{"formula": "LaNaRb₂Sb₂", "sg": "P4̄m2, #115", "xc": "HSE06", "calculated least direct gap [eV]": 1.89}
{"formula": "Be(HCO₃)(OH)", "sg": "Cc, #9", "xc": "HSE06", "calculated band gap [eV]": 7.83}
{"formula": "Be₂I₂Se", "sg": "I4̄m2, #119", "xc": "HSE06", "calculated band gap [eV]": 3.47}
{"formula": "(C4N2Cl4)(Cl2)2", "sg": "P-1", "xc": "r2SCAN+D4", "volume [Å³ per atom]": 21.2}
{"formula": "wurtzite-derived Mg₂N₃Sb", "sg": "Cmc2₁, #36", "xc": "r2SCAN", "energy of formation [eV per atom]": -0.53}
{"formula": "Br₄F₂ScZr", "sg": "Cmmm, #65", "xc": "r2SCAN+rVV10", "net moment [μB per atom]": 0.00}
{"formula": "CaMo₂O₆Sr", "sg": "P2₁/m, #11", "xc": "r2SCAN+U", "largest atomic moment [μB]": 1.08, "magnetisation [T]": 0.00, "lead of parallel spins over the best other order [meV per magnetic atom]": -78}
{"formula": "PbMg(CO3)2", "sg": "R-3", "xc": "r2SCAN+rVV10", "volume [Å³ per atom]": 11.5}